Compound & Space group & System & Theory & Remark & Result & measured \\
\hline
intermetallic Co4PdNi3 & C2/m & (0 1 0)-oriented surface, thickness t = 6.3 Å & PET-OMat-S (machine-learned potential) & - & specific surface energy 2.20 J m⁻² & - \\
TiVAl2 & I4/mmm & (100) surface, 7.7 Å film & r²SCAN+D3(BJ)-ATM & - & work function 4.24 eV & - \\
grattarolaite (Fe3O7P) & - & P_{Fe} (q = 0), 33 atoms per supercell & r2SCAN meta-GGA & not the ground state & computed widest band gap in the vicinity of the Fermi level 0.773 eV; computed energy gap between occupied and unoccupied states 0.037 eV & - \\
CdSeTe2Zn2 & I-4m2 & (1 0 0)-oriented surface, thickness t = 8.6 Å & HSEsol & - & IP 5.76 eV & - \\
CaClSTl & R3m & isolated sheet, layer count 1 & DFT-LDA & - & average electron effective mass 0.96 m_e & - \\
GeO8P2Sr & C2/c & V_{P} (q = 0), 48-atom simulation cell, with respect to the elemental phases & r²SCAN+D3(BJ) & - & formation energy E_f 12.85 eV & - \\
AgSn4Se5 & I4/m & (100) surface, 9.2 Å film & r2SCAN meta-GGA & - & work function 4.65 eV & - \\
SrHg2In2 & I4/mmm & Sn substituting for In, 1 in 10 & SOGGA11 & - & density of states within about 0.4 eV of the Fermi energy 0.368 states/eV per atom & - \\
molybdenum ruthenium nitride Mo7RuN8 & P3m1 & V_{Mo} (q = 0) (site 1 of 3), 32 atoms per supercell & DFT (PBEsol) & - & density of states within about 0.4 eV of the Fermi energy 0.408 states/eV per atom & - \\
H3LiO6Se2 & P1 & - & HSE06 hybrid DFT & - & computed widest band gap in the vicinity of the Fermi level 5.995 eV; computed energy gap between occupied and unoccupied states 5.995 eV & H3LiO6Se2 (Pc): optical gap = 4.9 eV (single crystal, 298 K, approximate value, optical absorption edge) \\
strontium beryllium phosphide SrBe2P2 & I4/mmm & (1 0 0)-oriented surface, thickness t = 9.1 Å & PET-MAD-S 1.6+D3(BJ) (machine-learned potential) & - & specific surface energy 1.41 J m⁻² & - \\
Sr2FeAlO6 & P4/mmm & Zn substituting for Al, 1 in 4 & DFT (PBEsol) & - & substitution energy 5.91 eV & - \\